Computed values

We ran r2SCAN + T-matrix and Boltzmann transport on the Tiᵢ defect in cubic BN (electrically neutral, 1x10^20 defects/cc) (remark: this method missed its lab check) and found that its lattice thermal conductivity reduction at 300 K is 67 % and its increase in thermal resistivity at 300 K is 2.5 m K/kW.
We ran r2SCAN + T-matrix and Boltzmann transport on the Cu_Ga defect in wurtzite GaN (1×10^20 uncharged defects per cm³, each with 2 unpaired electrons, mean over directions) (remark: this method missed its lab check; leaves out scattering by the defect's spin or reorientation; rough, as its electronic state depends on the k-points) and found that its lattice thermal conductivity reduction at 300 K is 51 % and its increase in thermal resistivity at 300 K is 4.4 m K/kW.